crystal	space group	system	functional	work function [eV]
(011)-oriented Ir1 Pt3 Si4 surface	No. 6	2 Si termination above IrPt	r2SCAN meta-GGA	4.92